Calculated properties

Calculations on NbRuB3 (Cmcm) with r²SCAN yield a Drude plasma frequency of 3.84 eV, an rms Fermi velocity ⟨v_F²⟩^(1/2) of 3.91 ×10⁵ m/s, a bulk resistivity × electron mean free path of 14.6 ×10⁻¹⁶ Ω m², a minimum plasma energy ħω_p of 2.69 eV, a largest principal value of ωp of 5.07 eV and an electrical resistivity times electron mean free path (ρ·λ) for transport along the best axis of 8.66 ×10⁻¹⁶ Ω m². Calculations on PdPtAl (Pnma, No. 62) with r²SCAN (remark: metallic, and in good metals electrons carry most of the heat) yield a K/G of 3.12, a speed of sound (longitudinal) of 4.78 km s⁻¹, a vt of 2.26 km s⁻¹, an average elastic wave velocity vm of 2.55 km s⁻¹, a Debye temp. of 311 K and a minimal lattice thermal conductivity (k_min) of 0.87 W/m·K. Calculations on InGaPaCl6 (P-31c, No. 163) with HSE yield a theoretical minimum direct band gap of 3.38 eV. Calculations on Pd3S8 (R-3, No. 148) with r²SCAN yield a L* (CIELAB colour) of 63, an a* of 16, a b* coordinate in CIELAB colour space of 15 and a CIELAB chroma C* of 22.